CCSD(T)//ωB97X-D3(BJ) predicts that the gas-phase dissociative ionization e⁻ + SiOBr2 → SiOBr + Br⁺ + 2 e⁻ (remark: not checked against measurements) has a thermochemical threshold energy at 0 K of 15.19 eV.
vdW-DF2 predicts that GaEt3 adsorbed on bare Ti(0001) (coverage 0.84 × 10¹⁴ cm⁻², molecular state) (remark: the same calculation in r2SCAN+rVV10 missed its lab check; at best metastable, as a reacted form is lower in r2SCAN+rVV10) has an adsorption energy (negative if bound) of -1.67 eV.
DFT-r2SCAN predicts that a vacancy of O next to interstitial H in alpha-Al2O3 (R-3c) (charge -1, C1 symmetry, atom: the defect's H, with 2 Al as neighbours) has an on-site force constant (stiffest axis, with all other atoms held) of 18.2 eV/Å², an on-site force constant (middle axis, with all other atoms held) of 5.46 eV/Å², an on-site force constant (softest axis, with all other atoms held) of 2.90 eV/Å² and a harmonic zero-point energy with H less that with D of 77 meV.
LAK on r²SCAN geometries predicts that an O atom (bonded to 2 Ga and 1 Zn at 1.84 to 1.98 Å) in amorphous Ga-Zn oxide (Ga:Zn = 1:1) (defect-free, quenched sample 2) (remark: such values missed their lab check; a learned potential made the glass) has a quadrupole coupling C_Q of ¹⁷O of 4.25 MHz.
ωB97X-D3(BJ) gives gaseous Ti(HCOO)CpCl2 a dipole moment of 2.76 D.
harmonic transition-state theory on RPBE//rev-vdW-DF2 gives the reaction Al(CH3)2* + TaBr5* → Al(CH3)2Br* + TaBr4* on Al-terminated Al3Ta(110) a log10 of the backward rate constant in s⁻¹ (300 °C, per site at unit coverages) of -1.2.
RPBE//rev-vdW-DF2 predicts that the reaction Ta(NH2)I4* + H* → Ta(NH2)I3* + HI* on N-terminated ε-TaN(10-11) (remark: close to its periodic image, so may depend on the cell's size; the barrier may be far too high, as the path may not begin at the reactant's lowest pose; no saddle, and the path may rise further) has an energy of the proposed path's top above the separately adsorbed reactants of 3.29 eV.
DFT-r2SCAN predicts that a substitutional Bi impurity at the Zr site (Bi_Zr) in HfO4Zr (P-1) (ordered alloy) has a Bader charge of the Bi atom (defect charge +1) of 2.64 e and a Bader charge of the Bi atom (defect charge -1) of 2.03 e.
DFT-r2SCAN predicts that an Al atom inserted into amorphous Mo2C (seeded in the largest open-volume sites and relaxed, site-averaged) (remark: a learned potential made the glass) has a Bader charge of Al (at rest) of 1.76 e, a Bader volume of Al (at rest) of 6.0 Å³, a magnetic moment of Al (at rest) of 0.0 μB and a distance from Al to its nearest atom (at rest) of 2.12 Å.
r²SCAN+rVV10 predicts that the ligand transfer F* + AlCl3 → Cl* + AlFCl2, which hands Cl to a top Zr atom (originally bonded to 5 F and 3 O) on fluorinated m-ZrO2(-111) with 18.0 F/nm² (1.33 nm² surface cell) (remark: the starting site has a lower form; the surface is metastable, as it has a lower form) has a Cl-Zr distance at the transition state (a bond that the reaction forms) of 2.41 Å, a Al-F distance at the transition state (a bond that the reaction forms) of 1.84 Å, a Al-Cl distance at the transition state (a bond that the reaction breaks) of 2.96 Å, a F-Zr distance at the transition state (a bond that the reaction breaks) of 2.55 Å and a lower bound on the transition state's imaginary frequency of 55 cm-1.
RPBE//r²SCAN+rVV10 gives the etch step (*Si)3SiF + HF(g) + H2O(g) → (*Si)2SiF2 + *SiH + H2O(g) (HF breaking the Si-Si back bond, with H2O as the proton's relay) on Si(111) covered by 1 ML H (one per top Si atom) (1.15 nm² surface cell) (remark: not checked against measurements) a co-adsorption energy of both molecules before reaction (negative if bound) of -0.35 eV.
r²SCAN-D4//ωB97X-D3(BJ) predicts that the gas-phase addition Nb((CH3)3CN)(N(CH3)2)3 + HCl → Nb((CH3)3CNH)(N(CH3)2)3Cl (remark: not checked against measurements) has a reaction enthalpy at 298 K of -131.6 kJ/mol.
r²SCAN+rVV10 gives rearranged amorphous SiO2 with free OH groups after adsorption of 2.8 HCl/nm² (1.45 nm² surface cell) (remark: a rebuilt layer, which a real surface needn't reach; one patch of a glass that a learned potential made) a mean Bader charge (added Cl bonded to 1 Si) of -0.78 e and a mean Cl-Si bond length (added Cl bonded to 1 Si) of 2.014 Å.
RPBE//rev-vdW-DF2 predicts that atomic Cl adsorbed on Ni-terminated δ-Ni2Si(100) (axes b < a < c) (remark: the same calculation in rev-vdW-DF2 missed its lab check on binding energies) has a harmonic free energy of adsorption at 10 Pa (200 °C) of -2.08 eV, a harmonic free energy of adsorption at 10 Pa (300 °C) of -1.87 eV and a harmonic free energy of adsorption at 10 Pa (400 °C) of -1.67 eV.
ωB97X-D3(BJ) predicts that gaseous MoSF2⁻ (quartet, anion of: difluorosulfidomolybdenum) has a harmonic wavenumber (mode 1 of 6 in ascending order) of 125 cm-1, a harmonic wavenumber (mode 2 of 6 in ascending order) of 157 cm-1, a harmonic wavenumber (mode 3 of 6 in ascending order) of 161 cm-1, a harmonic wavenumber (mode 4 of 6 in ascending order) of 512 cm-1, a harmonic wavenumber (mode 5 of 6 in ascending order) of 562 cm-1 and a harmonic wavenumber (mode 6 of 6 in ascending order) of 596 cm-1.
CCSD(T)//ωB97X-D3(BJ) predicts that the gas-phase dissociation TaO(OH)2 → Ta(OH)2 + O (remark: not checked against measurements; a ground state's spin is unsure) has a bond dissociation energy at 0 K of 7.83 eV.